Simulation summary

1. monoclinic Ti₃VC₂N₂ (Cm, #8), -2.4% (001) biaxial strain: PW91 volume per atom 9.3 Å^3/atom